With LDA, we obtain for cation-codoped polar orthorhombic ZrO2 containing Mg (3.12% of cation sites) and Nb (6.25% of cation sites) (unstressed, one Zr29Nb2MgO64 SQS, uniform polarization inversion, SA-type oxygen displacement across the cation planes, Pbcm structure on the path) (remark: the same calculation in r2SCAN+rVV10 missed its lab check; real films switch at far lower fields) an E_c (intrinsic, max. path slope, forward) of 13.9 MV/cm and an E_c (intrinsic, max. path slope, backward) of 14.0 MV/cm.
Calculations on gaseous Ga(OH)3 (name: trihydroxogallium) with G0W0@ωB97X-D3(BJ)//ωB97X-D3(BJ) yield a binding energy of occupied level 1 counted down from the HOMO, degenerate levels counted once of 11.9 eV.
Calculations on anatase-type TiO2 with Ti-site co-doping by 2 In and 1 W per 16 formula units (most stable arrangement identified, C2 cell fully relaxed at 0 GPa, ideal anatase axis convention with a ≤ b) with PBEsol on r2SCAN+rVV10 geometries (remark: this method missed its lab check) yield an a-axis high-frequency permittivity ε_∞ of 6.33, a high-frequency dielectric constant along b of 6.33 and an ε_∞ (E ∥ c) of 5.81.
With harmonic transition-state theory on RPBE//rev-vdW-DF2, we obtain for the reaction Ru(CO)5* → Ru(CO)4* + CO* on Ru(0001) precovered with 3.8 CO per nm² (1.59 nm² cell) (remark: the saddle is mainly another motion than the bond's breaking; may be too fast, as any rise to the separated fragments isn't counted) a log₁₀ of the reaction probability per gas-surface collision at 300 °C, without blocking by the layer of 0.0.